Calculated properties

When one added water molecule (whole or as two hydroxyls) in amorphous Ga-Zn oxide (Ga:Zn = 2:1) is calculated with HSE06 hybrid DFT (remark: a learned potential made the glass; not checked against measurements, and a related check on crystals missed), the standard deviation over sites beside voids of the energy as two hydroxyls less that as the whole molecule is 0.37 eV.